DFT results

Compound	Case	Theory	Remark	Size of the quadrupole coupling C_Q of ⁷¹Ga (mean over 17 sites where that is Ga) [MHz]	Size of the quadrupole coupling C_Q of ⁷¹Ga (lowest of 17 sites where that is Ga) [MHz]	Size of the quadrupole coupling C_Q of ⁷¹Ga (highest of 17 sites where that is Ga) [MHz]	Scatter (1σ) of the size of the quadrupole coupling C_Q of ⁷¹Ga (over 17 sites where that is Ga) [MHz]
amorphous Ga-Zn oxide (Ga:Zn = 1:5)	metal with a share of the trapped electrons at an O vacancy (charge 0)	r²SCAN	such values missed their lab check; a learned potential made the glass	17.6	9.1	29.9	5.5